When an O atom (of a hydroxyl; neighbours Zn at 1.96 Å (which has 5 O), Zn at 2.10 Å (4 O), In at 2.25 Å (5 O); H at 0.978 Å; 0.98 Å from the defect) at interstitial H (charge -1; as a hydroxyl; nearest metals Zn at 2.4 Å, In at 2.6 Å, In at 2.6 Å, Zn at 2.8 Å and In at 3.2 Å) in amorphous InGaZnO4 (a-InGaZnO4) is calculated with HSE06 on r²SCAN geometries (remark: such values missed their lab check; a learned potential made the glass; it may ionize in a larger cell; metals trap two of the electrons, and in HSE06 such forms are almost never as stable as charge +1; includes a lasting rearrangement of the glass), the nuclear quadrupole coupling constant C_Q of ¹⁷O is -5.46 MHz and the quadrupolar asymmetry parameter ηQ is 0.33.
When an O atom (bonded to 3 In and 1 Zn at 1.99 to 2.37 Å) in amorphous In-Zn oxide (In:Zn = 2:1) (defect-free, quenched sample 1) is calculated with r²SCAN with semicore states (remark: such values missed their lab check; a learned potential made the glass), the nuclear quadrupole coupling constant C_Q of ¹⁷O is -1.75 MHz.
When an O atom (bonded to 2 In and 1 Ga at 1.84 to 2.19 Å) in non-crystalline In–Ga–Zn oxide with [In]:[Ga]:[Zn] = 1:3:2 (melt-quench model no. 1, without defects) is calculated with r²SCAN with semicore states (remark: such values missed their lab check; a learned potential made the glass), the nuclear quadrupole coupling constant C_Q of ¹⁷O is 3.75 MHz.
We ran LAK on r²SCAN geometries on an O atom (bonded to 3 In and 1 Ga; 3.32 Å from the defect) at interstitial H (charge +1; as a hydroxyl; nearest metals In at 2.6 Å, In at 2.6 Å, In at 2.7 Å, Ga at 2.8 Å and Ga at 2.9 Å) in non-crystalline In–Ga–Zn oxide with [In]:[Ga]:[Zn] = 3:1:2 (remark: such values missed their lab check; a learned potential made the glass) and found that its nuclear quadrupole coupling constant C_Q of ¹⁷O is 2.48 MHz.
When an O atom (bonded to 1 In, 1 Ga and 2 Zn; 3.05 Å from the defect) at interstitial H (charge -1; as a hydroxyl; nearest metals Zn at 2.4 Å, Zn at 2.6 Å, Ga at 2.7 Å, In at 2.8 Å and In at 2.8 Å) in non-crystalline In–Ga–Zn oxide with [In]:[Ga]:[Zn] = 4:2:3 is calculated with HSE06 on r²SCAN geometries (remark: such values missed their lab check; a learned potential made the glass; metals trap two of the electrons, and in HSE06 such forms are almost never as stable as charge +1), the nuclear quadrupole coupling constant C_Q of ¹⁷O is 1.55 MHz.
When an O atom (bonded to 2 In and 1 Ga; 2.90 Å from the defect) at an O vacancy (charge 0; the missing O was bonded to 2 In and 1 Ga; nearest metals Ga at 1.6 Å, In at 2.2 Å, In at 2.6 Å, Ga at 3.0 Å and In at 3.6 Å) in amorphous ternary oxide containing indium and gallium in a mole ratio of 3 to 1 is calculated with r²SCAN (remark: such values missed their lab check; a learned potential made the glass), the nuclear quadrupole coupling constant C_Q of ¹⁷O is 3.60 MHz and the quadrupolar asymmetry parameter ηQ is 0.82.
We ran r²SCAN on an O atom (bonded to 3 In and 1 Ga; to 4 In without the defect; 2.51 Å from the defect) at interstitial H (charge -1; as a hydroxyl; nearest metals In at 2.5 Å, In at 2.7 Å, Zn at 2.7 Å, In at 2.8 Å and Ga at 3.0 Å) in non-crystalline In–Ga–Zn oxide with [In]:[Ga]:[Zn] = 2:1:1 (remark: such values missed their lab check; a learned potential made the glass; metals trap two of the electrons, and in HSE06 such forms are almost never as stable as charge +1; includes a lasting rearrangement of the glass) and found that its nuclear quadrupole coupling constant C_Q of ¹⁷O is 1.29 MHz and its quadrupolar asymmetry parameter ηQ is 0.49.
We ran r²SCAN on an O atom (bonded to 2 In, 1 Ga and 1 Zn; to 3 In and 1 Zn without the defect; 3.33 Å from the defect) at interstitial H (charge -1; as a hydroxyl; nearest metals Zn at 2.4 Å, Ga at 2.5 Å, In at 2.6 Å, In at 2.7 Å and In at 2.8 Å) in non-crystalline In–Ga–Zn oxide with [In]:[Ga]:[Zn] = 5:1:3 (remark: such values missed their lab check; a learned potential made the glass; metals trap two of the electrons, and in HSE06 such forms are almost never as stable as charge +1) and found that its nuclear quadrupole coupling constant C_Q of ¹⁷O is -2.42 MHz and its quadrupolar asymmetry parameter ηQ is 0.56.
When an O atom (bonded to 2 In and 2 Ga; 2.45 Å from the defect) at an O vacancy holding one H (charge +1; as H on metal; the missing O was bonded to 1 In and 2 Ga; nearest metals Ga at 1.8 Å, In at 1.9 Å, Ga at 2.2 Å, Ga at 3.6 Å and Ga at 3.7 Å) in non-crystalline In–Ga–Zn oxide with [In]:[Ga]:[Zn] = 1:2:1 is calculated with LAK on r²SCAN geometries (remark: such values missed their lab check; a learned potential made the glass; includes a lasting rearrangement of the glass; the sign means little, as η is near 1), the nuclear quadrupole coupling constant C_Q of ¹⁷O is -3.96 MHz.
We ran HSE06 on r²SCAN geometries on an O atom (bonded to 4 Zn; 3.44 Å from the defect) at interstitial H (charge -1; as H on metal; nearest metals Zn at 1.6 Å, Zn at 1.9 Å, Zn at 2.6 Å, Ga at 2.8 Å and Zn at 3.2 Å) in amorphous In-Ga-Zn oxide (In:Ga:Zn = 1:1:2) (remark: such values missed their lab check; a learned potential made the glass; usually not the lowest form at this charge) and found that its nuclear quadrupole coupling constant C_Q of ¹⁷O is -2.35 MHz.
When an O atom (bonded to 1 In, 1 Ga and 1 Zn; 3.34 Å from the defect) at an O vacancy holding one H (charge -1; as H on metal; the missing O was bonded to 2 Ga and 2 Zn; nearest metals Ga at 1.3 Å, Zn at 1.8 Å, Zn at 2.0 Å, Zn at 3.1 Å and Ga at 3.6 Å) in non-crystalline In–Ga–Zn oxide with [In]:[Ga]:[Zn] = 1:3:6 is calculated with HSE06 on r²SCAN geometries (remark: such values missed their lab check; a learned potential made the glass; metals trap two of the electrons, and in HSE06 such forms are almost never as stable as charge +1; includes a lasting rearrangement of the glass), the nuclear quadrupole coupling constant C_Q of ¹⁷O is 5.11 MHz.
When an O atom (bonded to 3 In; 3.71 Å from the defect) at an O vacancy (charge 0; the missing O was bonded to 3 In; nearest metals In at 1.8 Å, In at 1.8 Å, In at 3.0 Å, In at 3.2 Å and In at 3.5 Å) in non-crystalline In–Ga–Zn oxide with [In]:[Ga]:[Zn] = 10:1:1 is calculated with HSE06 on r²SCAN geometries (remark: such values missed their lab check; a learned potential made the glass), the nuclear quadrupole coupling constant C_Q of ¹⁷O is 4.50 MHz.
We ran HSE06 on r²SCAN geometries on an O atom (bonded to 3 Ga; 2.79 Å from the defect) at interstitial H (charge +1; as a hydroxyl; nearest metals Ga at 2.4 Å, Ga at 2.5 Å, Ga at 3.0 Å, Ga at 3.3 Å and Ga at 3.4 Å) in amorphous Ga2O3 (a-Ga2O3) (remark: such values missed their lab check; a learned potential made the glass) and found that its nuclear quadrupole coupling constant C_Q of ¹⁷O is 4.18 MHz.
When an O atom (bonded to 1 In and 2 Ga; 3.76 Å from the defect) at an O vacancy holding two H (charge +2; as one H on metal and a hydroxyl; the missing O was bonded to 3 Ga; nearest metals Ga at 2.0 Å, Ga at 2.2 Å, Ga at 2.6 Å, Ga at 3.2 Å and Ga at 3.4 Å) in amorphous ternary oxide containing indium and gallium in a mole ratio of 1 to 5 is calculated with HSE06 on r²SCAN geometries (remark: such values missed their lab check; a learned potential made the glass), the nuclear quadrupole coupling constant C_Q of ¹⁷O is 6.64 MHz.
We ran LAK on r²SCAN geometries on an O atom (of a hydroxyl; neighbours Ga at 1.92 Å (which has 5 O), In at 2.26 Å (6 O), In at 2.54 Å (6 O); H at 1.028 Å; 1.03 Å from the defect) at interstitial H (charge -1; as a hydroxyl; nearest metals Ga at 2.3 Å, Zn at 2.5 Å, Ga at 2.6 Å, In at 2.8 Å and In at 2.8 Å) in non-crystalline In–Ga–Zn oxide with [In]:[Ga]:[Zn] = 3:2:1 (remark: such values missed their lab check; a learned potential made the glass; metals trap two of the electrons, and in HSE06 such forms are almost never as stable as charge +1; includes a lasting rearrangement of the glass) and found that its nuclear quadrupole coupling constant C_Q of ¹⁷O is 4.28 MHz and its quadrupolar asymmetry parameter ηQ is 0.33.
When an O atom (bonded to 1 In and 3 Zn at 1.94 to 2.12 Å) (the 2nd highest in coupling of 3 such) in amorphous In-Zn oxide (In:Zn = 1:2) (defect-free, quenched sample 1) is calculated with r²SCAN (remark: such values missed their lab check; a learned potential made the glass; the sign means little, as η is near 1), the nuclear quadrupole coupling constant C_Q of ¹⁷O is -1.67 MHz and the quadrupolar asymmetry parameter ηQ is 0.99.